First-principles data

With PBEsol, we obtain for NaAg5Po2F2 in I4/mmm a density of states N(E) averaged over approximately EF ± 0.4 eV of 0.173 states/eV per atom. Calculations on Ca2ZnNiRu in Cm, #8 with HSE06 yield a density of states N(E) averaged over approximately EF ± 0.4 eV of 0.325 states/eV per atom, a spin polarisation of the electronic states near the Fermi level of 4.77 %, a maximum local spin moment of 0.876 μ_B and a formation energy referenced to the Immm phases of Ca2ZnNi2 and Ca2ZnRu2 of 23.06 meV per atom.